Q: What does ωB97M-V//ωB97X-D3(BJ) give for the gas-phase dissociative ionization e⁻ + Sn(OAc)2 → Sn(OAc)⁺ + OAc + 2 e⁻ (remark: not checked against measurements)?
A: The thermochemical threshold E_th(0 K) is 10.81 eV.

Task: estimate the transition-state theory on HSE06-D3(BJ)//r2SCAN+rVV10 result for the reaction MoF6 → MoF5* + F* at a full inhibitor layer of acetic acid (bound by AcOH + NH2* → C2H3O2* + NH3; 4.3 per nm²), less one molecule per cell, on amorphous Si3N4 with 4.3 NH2 and 4.3 NH per 100 Å² of surface (surface cell area 1.16 nm², p = 10 Pa) (remark: not checked against measurements; its edge-sharing tetrahedra may be unusually reactive; one patch of a glass that a learned potential made; the product can fall back, so it assumes a further step that takes 1 s; the slab has a lower form; with estimated vibrations).
Answer: log₁₀ of the net reaction rate per surface site (s⁻¹) at 250 °C, side reactions ignored -2.7, log₁₀ of the net reaction rate per surface site (s⁻¹) at 400 °C, side reactions ignored -5.2 and log₁₀ of the net reaction rate per surface site (s⁻¹) at 550 °C, side reactions ignored -6.7

Q: What does DD-PBE0 on HSE06 geometries give for substitutional Ge paired with substitutional Zn in diamond cubic elemental silicon (charge +1, spin 3/2, about C3v symmetry, nucleus: Ge with 3 Si at 2.39 Å and 1 Zn at 2.49 Å, part of the defect, 2.49 Å from the atom with the most spin) (remark: the ground state is unsure; probably depends on the cell's size; sensitive to the k-mesh; the isotropic part lacks core polarization)?
A: The isotropic ⁷³Ge hyperfine constant is -5.82 MHz and the ⁷³Ge axial hyperfine parameter b (defined by A∥ = a + 2b) is -3.87 MHz.

Q: What does HSE06-D3//r2SCAN+rVV10 give for Si(nPr)Cl3 adsorbed on α-cristobalite SiO2(101) with 4.9 single silanols per nm² (adsorbed without dissociation, 0.61/nm²) (remark: the same calculation in r2SCAN+rVV10 missed its lab check)?
A: The adsorption energy, negative when adsorption is favourable is -0.71 eV.

Q: What does r²SCAN give for C (space group Fd-3m) (in tension along [100], other stresses relaxed)?
A: The elastic strain energy per atom under a tensile strain of 30% is 1327.2 meV atom⁻¹, the elastic strain energy per atom under a tensile strain of 32.5% is 1516.2 meV atom⁻¹, the elastic strain energy per atom under a tensile strain of 35% is 1710.3 meV atom⁻¹, the elastic strain energy per atom under a tensile strain of 37.5% is 1908.1 meV atom⁻¹, the elastic strain energy per atom under a tensile strain of 40% is 2107.7 meV atom⁻¹ and the elastic strain energy per atom under a tensile strain of 42.5% is 2306.5 meV atom⁻¹.

Q: What does r2SCAN+rVV10 give for a substrate-free Hf0.5Zr0.5O2 film 8 cation layers thick, cut parallel to the (011) plane of the monoclinic P21/c crystal (hafnium and zirconium occupying alternate planes, 3 H2O added to each face of the 38 Å² cell) (remark: not checked against measurements; sensitive to the arrangement of H)?
A: The relaxation of the metal-layer spacing d_7,8 compared with the bulk crystal (first layer on the side with the higher vacuum energy level) is 4.2 %.

Task: estimate the HSE result for wurtzite-type AlN with lutetium substituted on 41.7% of the cation sites (cell and ions relaxed to zero stress, single Al28Lu20N48 SQS cell).
Answer: clamped static relative permittivity perpendicular to the c axis 9.52 and static k value along c at fixed strain 12.56

Q: What does scalar-relativistic r2SCAN give for a two-atom system of uncharged Kr and La in free space (lowest-energy state found, μ > 0 for La(δ+) polarity)?
A: The μ at 1.4 Å separation is -1.57 D, the μ at 1.5 Å separation is -0.82 D, the μ at 1.6 Å separation is -0.18 D, the μ at 1.8 Å separation is 0.01 D, the μ at 2 Å separation is -0.22 D and the μ at 2.2 Å separation is -0.91 D.

Task: estimate the r2SCAN-D4//ωB97X-D3(BJ) result for the gas-phase dissociation AsOI2 → AsOI + I (remark: not checked against measurements).
Answer: BDE at 0 K 0.67 eV

Task: estimate the r2SCAN+rVV10 on rescaled rev-vdW-DF2 geometries result for substitutional Ru at the Mo site 2.4 Å below the Si-terminated (10-11) surface of hexagonal MoSi2 (remark: the same calculation in rev-vdW-DF2 missed its lab check on pure metals).
Answer: reaction energy ΔE for host + Ru(s) → Ru-substituted host + Mo(s) -0.35 eV and impurity segregation energy, E(this site) − E(same site type 4.6 Å deep) -0.49 eV

Q: What does rev-vdW-DF2 on r2SCAN+rVV10 geometries give for the reaction Si-O + NH3 → Si-NH2 + H-O of one molecule with one Si-O bond in carbon-doped oxide (SiCOH) with one CH3 per Si (amorphous Si22C22O33H66 model) (at a typical Si–O–Si linkage of 150°, breaking bond 1.62 Å, target Si bonded to 3 O and 1 C, leaving O to 2 Si) (remark: not checked against measurements; the glass is a bond-switching model)?
A: The energy of the pre-reaction complex relative to the gas-phase molecule and the bare glass is -0.13 eV.

Q: What does harmonic transition-state theory on RPBE//rev-vdW-DF2 give for the reaction CH2C(O)CHC* → CHC(O)CHC* + H* on Mo(110)?
A: The log10 of the forward rate constant in s⁻¹ at 200 °C is 4.9, the log10 of the forward rate constant in s⁻¹ at 300 °C is 6.3, the log10 of the forward rate constant in s⁻¹ at 400 °C is 7.3 and the log10(k_rev/s⁻¹) at 300 °C, per site at unit coverages is 6.0.